DFT results

compound	system	theory	remark	result
Si-I	$\mathrm{C_{i}}$ defect, charge state +1, 1 unpaired electron, free-carrier scattering neglected, defect concentration 1 × 10²⁰ cm⁻³	r2SCAN + T-matrix and Boltzmann transport	this method missed its lab check on dopants that give free carriers; leaves out scattering by the defect's spin or reorientation	reduction in lattice thermal conductivity at room temperature 52 %; thermal resistivity increment ΔW (300 K) 6.7 m K/kW
Be–Lu pair (neutral atoms, isolated)	lowest state identified, atoms colliding head-on, vs. initial relative kinetic energy	scalar-relativistic PBE0	not checked against measurements	closest-approach distance at 1000 eV 0.3813 Å; closest-approach distance at 3000 eV 0.2442 Å
zinc-blende InP	$\mathrm{Ga_{In}}$ defect	r2SCAN+rVV10	-	Bader charge of the Ga atom in charge state 0 0.94 e
bare RuAl(110)	C atom (in C8H12Pt; bonded to 3 C) of reacted Pt(MeCp)Me3 (split into C8H12Pt (on Al and Ru), CH3 (on Al and Ru) and H (on Ru)), coverage 1.00 per nm²	RPBE ΔSCF on r2SCAN+rVV10 geometries	not checked against measurements; other products may be lower	core-level C 1s binding-energy shift (relative to C bonded to 3 C and Pt in gaseous Pt(MeCp)Me3, after adding the adsorbate-free surface's work function) -1.97 eV
gas-phase dissociative ionization e⁻ + TiCp(NMe2) → TiCp + NMe2⁺ + 2 e⁻	-	r2SCAN-D4//ωB97X-D3(BJ)	not checked against measurements; a ground state's spin is unsure; the ion is taken intact, though it has a lower isomer	E$_{th}$ (thermochemical, 0 K) 12.21 eV
the reaction C2H5* → CH3CH* + H* on Mo/Si-terminated tetragonal MoSi2(110)	-	rev-vdW-DF2	this method missed its lab check	E$_{TS}$ − E$_{IS}$, with the adsorbed reactant as initial state 0.50 eV
OH-terminated amorphous SiO$_{2}$ (4.1 OH nm⁻²)	reaction O-H* + Ru(EtCp)(dmpd) → O-Ru(EtCp)* + Hdmpd (Ru(EtCp)(dmpd) = (2,4-dimethylpentadienyl)(ethylcyclopentadienyl)ruthenium) at a full inhibitor layer of (dimethylamino)trimethylsilane (bound by SiMe3(NMe2) + H* → SiC3H9* + C2H7N; 2.8 per nm²), 1.45 nm² supercell, gas pressure 10 Pa	transition-state theory on r2SCAN+rVV10	not checked against measurements; from a constrained structure, not a true saddle; one patch of a glass that a learned potential made; the slab has a lower form; with estimated vibrations	Arrhenius activation energy at 250 °C, relative to the adsorbed state 2.66 eV; log10 of the prefactor of the reaction from the adsorbed state in s⁻¹ at 250 °C 13.4; log10[k(250 °C)/s⁻¹] for the adsorbed precursor state reacting -12.2; log10 k$_{r}$ (reverse reaction, k$_{r}$ in s⁻¹) at 250 °C 8.0; lg of the reactive collision probability at the surface at 250 °C -26.6
bare Mo(110) vs. amorphous Si$_{3}$N$_{4}$ (4.3 nm⁻² NH$_{2}$, 4.3 nm⁻² NH)	initial uptake of MoCl5 after the inhibitor butyl(dimethylamino)dimethylsilane (100 Pa; a layer with a one-molecule gap in each cell wherever it stays), p$_{precursor}$ = 10 Pa	transition-state theory on rev-vdW-DF2//r2SCAN+rVV10 (no better than guessing on published processes)	this method missed its lab check on sticking probabilities; first steps on ideal surfaces, not a film's selectivity; one patch of a glass that a learned potential made; the slab has a lower form; this approach missed its lab check on selectivity; uptake on Mo(110) is rough; uptake on Si3N4 may be too high	log10[uptake rate on Mo(110) / uptake rate on Si$_{3}$N$_{4}$] at 250 °C 0.0; log10[uptake rate on Mo(110) / uptake rate on Si$_{3}$N$_{4}$] at 400 °C 0.5
reaction MoH(Cp)* → MoH* + (Cp)* on Mo(321)	-	RPBE//rev-vdW-DF2	only an estimate, as no saddle converged	E$_{TS}$ − E$_{IS}$, with the adsorbed reactant as initial state 1.29 eV
surface reaction Al(CH$_{3}$)Cl_ads → Al(CH$_{3}$)_ads + Cl_ads on single-crystal Ru(0001)	-	rev-vdW-DF2	-	breaking Al-Cl bond distance at the TS 2.48 Å; absolute value of the transition-state imaginary frequency, frozen slab 52 cm⁻¹; q$_{ads}$(TS), net Bader charge 0.58 e; E$_{ZPE}$(TS) − E$_{ZPE}$(IS) -0.01 eV
Σ19 (116)[1-10] symmetric tilt grain boundary in bcc V	-	r²SCAN	-	nearest-neighbor V-V distance (shortest) 2.21 Å
amorphous InGaZnO4	O atom (bonded to 2 In and 1 Zn; to 2 In, 1 Ga and 1 Zn without the defect; 3.02 Å from the defect) at an O vacancy holding one H (charge -1; as H on metal; the missing O was bonded to 1 In, 2 Ga and 1 Zn; nearest metals Ga at 2.0 Å, Zn at 2.0 Å, Ga at 2.2 Å, In at 2.4 Å and Zn at 3.3 Å)	r²SCAN	not checked against measurements; a learned potential made the glass; it may ionize in a larger cell; metals trap two of the electrons, and in HSE06 such forms are almost never as stable as charge +1; without the cell's charged background, about 0.2 eV higher per unit of positive charge; with the core hole its sign may differ	initial-state O 1s core-level binding energy shift relative to the O average in the defect-free film -0.29 eV; initial-state O 1s core-level binding energy shift relative to the same atom in the defect-free structure -0.28 eV